First-principles data

PBEsol predicts that the band of the O-H stretch of OH bonded to Hf and Si (one mode per cell) at the reacting site before the step Hf-O-H* + ZrCl4 → Hf-O-ZrCl3* + HCl (earlier: HfCl4 binds at O-H and loses Cl as HCl, then H2O replaces the grafted group's Cl with OH, releasing HCl (three times)) on α-cristobalite SiO2(101) with a single-silanol density of 4.9 nm⁻² (cell area 1.6 nm²) (remark: such values missed their lab check in r2SCAN+rVV10) has a harmonic wavenumber of 3541 cm-1.
PBEsol gives Yb-doped monoclinic Hf0.5Zr0.5O2 (P21/c) with Yb on 6.25% of cation sites and charge-compensating vacancies on 1.56% of O sites (zero pressure, one Hf15Zr15Yb2O63 SQS) (remark: not checked against measurements) a mean optical permittivity of 5.05.
ωB97M(2)//PBE0-D3(BJ) predicts that the gas-phase reaction HfCp2Me2 + NH3 → HfCpMe2(NH2) + CpH (remark: not checked against measurements) has a reaction enthalpy at 298 K of 104.0 kJ/mol.
r2SCAN+rVV10 predicts that the etch step (*Si)(*SiH)2SiH + HBr(g) → (*SiH)2SiHBr + *SiH (HBr breaking the Si-Si back bond) on Si(110) surface with each topmost Si atom bonded to one H atom (1.25 nm² surface cell) (remark: not checked against measurements) has an adsorption energy before reaction (negative if bound) of -0.14 eV and a reaction energy (from the separated reactants to the product) of -0.44 eV.
transition-state theory on r2SCAN+rVV10 predicts that the reaction O-H* + Ru(EtCp)(NC4H4) → O-Ru(NC4H4)* + EtCpH (Ru(EtCp)(NC4H4) = (ethylcyclopentadienyl)(pyrrolyl)ruthenium) on hydroxylated monoclinic ZrO2(-111) facet bearing 4.5 bridging OH groups per square nanometer (surface cell area 1.33 nm², p = 10 Pa) (remark: this method missed its lab check on sticking probabilities; a higher saddle may lie on the way; an upper limit; with estimated vibrations) has a log10 of the net rate per site in s⁻¹, ignoring competing reactions (150 °C) of -14.5, a log10 of the net rate per site in s⁻¹, ignoring competing reactions (250 °C) of -8.6, a log10 of the net rate per site in s⁻¹, ignoring competing reactions (350 °C) of -6.4 and a log10 of the net rate per site in s⁻¹, ignoring competing reactions (450 °C) of -5.2.
transition-state theory on ωB97M(2)//PBE0-D3(BJ) gives the gas-phase reaction SiH3(NsBu2) + NH3 → SiH3(NH2) + HNsBu2 (remark: not checked against measurements; the barrier from the reactants' complex may be much higher) a log10 of the rate per molecule in s⁻¹ under 100 Pa of the co-reactant (200 °C) of -12.4, a log10 of the rate per molecule in s⁻¹ under 100 Pa of the co-reactant (300 °C) of -10.0 and a log10 of the rate per molecule in s⁻¹ under 100 Pa of the co-reactant (400 °C) of -8.2.
HSE06 ΔSCF on r2SCAN geometries predicts that a niobium-for-gallium substitution (Nb_Ga) in InGaZnO4 [P2/m, No. 10] (Ga and Zn ordered in rows, charge +2, atom: Zn with 4 O at 1.93 to 2.05 Å, 3.3 Å from the defect) (remark: such values missed their lab check, which had only other elements) has a core-level Zn 2p binding-energy shift (relative to the perfect crystal) of 0.91 eV.
B2GP-PLYP-D3(BJ)//ωB97X-D3(BJ) predicts that the gas-phase dissociation AlMe2(NH2) → AlMe2 + NH2 (remark: not checked against measurements) has a bond dissociation energy at 0 K of 4.65 eV.
r2SCAN+rVV10 predicts that 3-hexyne adsorbed on bare Ru(0001) (undissociated, 0.99 molecules/nm²) (remark: this method missed its lab check) has an adsorption energy (negative if bound) of -3.57 eV.
PBEsol on r2SCAN geometries predicts that interstitial He at the I1 stacking fault on (0001) in InN [P63mc] (charge 0) (remark: not checked against measurements) has a segregation energy (on the lowest site in the fault, negative if bound) of 0.332 eV and a segregation energy (on the lowest site near the fault, negative if bound) of -0.001 eV.
r2SCAN+rVV10 predicts that MoO2Cl2 adsorbed on a full inhibitor layer of (diethylamino)trimethylsilane (bound by SiMe3(NEt2) → C4H10N* + SiC3H9*; 1.3 per nm²), less one molecule per cell, on clean Mo(110) (1.54 nm² supercell) has a shortest distance from the molecule's O to the surface's Mo of 2.10 Å, a shortest distance from the molecule's Mo to the surface's Mo of 2.69 Å, a height of the precursor's Mo above the undisturbed layer's top heavy atom of -1.2 Å and a net Bader charge of the adsorbed molecule of -1.91 e.
LAK on r2SCAN geometries gives an In atom (bonded to 6 O at 2.10 to 2.26 Å) in amorphous In-Zn oxide (In:Zn = 5:1) (defect-free, quenched sample 1) (remark: such values missed their lab check, which had only other elements; a learned potential made the glass) a quadrupole coupling C_Q of ¹¹⁵In of 63 MHz.
optB88-vdW//rev-vdW-DF2 gives the reaction Cu(dmap)* + H* → Cu* + Hdmap* on Cu(111) (Hdmap: 1-dimethylamino-2-propanol, dmap: 1-dimethylamino-2-propoxide) (remark: the same calculation in rev-vdW-DF2 missed its lab check; the saddle is only one stage's, and another may be higher; DFT didn't follow the whole path) an activation barrier from the separately adsorbed reactants of 0.87 eV.
r2SCAN+rVV10 predicts that a free-standing wurtzite (P6_3mc) GaN(0001) slab with 10 cation layers (bare surfaces) (remark: not checked against measurements; the relaxation didn't fully converge) has a mean bond length of N bound to 4 cations (at the polarization's positive face) of 1.96 Å and a mean Bader charge of N bound to 4 cations (at the polarization's positive face) of -1.59 e.
ωB97M-V//ωB97X-D3(BJ) gives the reactant complex of the gas-phase abstraction CuI + CH3 → Cu + CH3I (multiplicity: doublet) (remark: not checked against measurements) an enthalpy at 298 K relative to the separated reactants of -102.0 kJ/mol.
DD-RSH-CAM predicts that Si on Pb's site in tetragonal PbTiO3 [P4mm] (remark: a lower state may be missing) has a zero phonon line (hole capture at charge +1) of 2.89 eV, a relaxation energy (hole capture at charge +1) of 1.91 eV, a mean phonon energy (hole capture at charge +1) of 61 meV, a lower bound on the Huang Rhys factor (hole capture at charge +1) of 31.2, a classical barrier to nonradiative capture (hole capture at charge +1) of 0.13 eV and an emission peak if radiative (hole capture at charge +1) of 0.98 eV.
PBE0-D3(BJ) gives the gas-phase reaction GeCl4 + H2O → GeCl3(OH) + HCl (remark: not checked against measurements; the barrier from the reactants' complex may be much higher) an activation enthalpy at 298 K (one step, from separated reactants) of 85.1 kJ/mol and an activation entropy at 298 K and 1 bar (one step, from separated reactants) of -134 J/(mol K).
B3LYP-D4/C-PCM with no outer waters gives [Ce(C5H7O2)(OH)(H2O)5]+ in water (dodecahedral, doublet, ligand bound by 2 carbonyl O; ligand, in any protonation state: acetylacetonate) a shortest bond length from Ce to the ligand's carbonyl O of 2.464 Å, a longest bond length from Ce to the ligand's carbonyl O of 2.516 Å, a bond length from Ce to hydroxide of 2.235 Å, a shortest bond length from Ce to water of 2.622 Å and a longest bond length from Ce to water of 2.662 Å.
RPBE//rev-vdW-DF2 gives the reaction Si3H8* + I* → SiH3SiH2SiH2* + HI* on Si-terminated Mo3Si(110) an activation barrier from the separately adsorbed reactants of 1.27 eV.
LDA predicts that an anatase cell of 12 TiO2 units in which lanthanum replaces 2 of the titanium atoms and 1 oxygen atom is missing (stress-free P1 structure, lowest-energy arrangement identified, parent anatase axes, a ≤ b) (remark: not checked against measurements; the anatase cell is partly reconstructed; includes local shifts around the defects) has a mean polar displacement of Ti along a of 0.034 Å, a mean polar displacement of Ti along b of 0.026 Å, a mean polar displacement of Ti along c of 0.009 Å and an ionic polarization from formal charges of 12.7 μC/cm².
r2SCAN+rVV10 gives the 6-cation-layer unsupported (112) slab of anatase TiO2 (space group I41/amd) (after adsorption of 1 HF per 29 Å² on each of the two surfaces) (remark: not checked against measurements; sensitive to the arrangement of H) a magnitude of the difference between its faces' vacuum levels of 0.01 eV and a change in ionisation energy from the bare film (from the bulk band edge, mean of both faces) of 0.11 eV.
r2SCAN+rVV10 gives antipolar orthorhombic (Pbca) HfO2 doped with 3.12 cat.% Mg, charge-compensated by oxygen vacancies on 1.56% of the O sites (film constrained in plane to the (111) net of the polar phase, biaxially strained by +3%, own lowest-energy orientation, alloy modeled by one Hf31MgO63 SQS) a mean Bader charge of Mg of 1.77 e, a mean Bader charge of Hf of 2.73 e and a mean Bader charge of O of -1.37 e.
LDA on r2SCAN+rVV10 geometries gives an unsupported 6-cation-layer HfO2 (010) slab cleaved from the monoclinic P21/c phase (after adsorption of 4 H2O per 26 Å² on each of the two surfaces) (remark: the same calculation in r2SCAN+rVV10 missed its lab check) a surface energy (mean of both faces, relative to the crystal and free H2O at 0 K) of -1.79 J/m² and an energy change from the bare film (per H2O taken up, negative if favorable) of -1.449 eV.
HISS gives a Si dangling bond (backed by three N) near the interface of Si3N4 on the polar faces of Al0.25Ga0.75N (1.0 Å into the amorphous Si3N4 from interface 2, the N face, (000-1), of Al0.25Ga0.75N against Si3N4, total charge 0, reaction: Si• + H2O → Si-OH + H) (remark: one path at one site in one model; the released atom ends up bonded, not free; not checked against measurements) an energy of the initial state relative to the neutral dangling bond alone and H2O in the gas of -0.09 eV, an energy of the transition state relative to the neutral dangling bond alone and H2O in the gas of 1.23 eV and an energy of the final state relative to the neutral dangling bond alone and H2O in the gas of 0.30 eV.